DFT results

| Formula | Symmetry | Functional | V/N [Å³/atom] |
|---|---|---|---|
| cubic Fe<sub>3</sub>Mg<sub>4</sub>Ca<sub>4</sub>H<sub>22</sub> | P-43m, cubic | r2SCAN meta-GGA | 8.8 |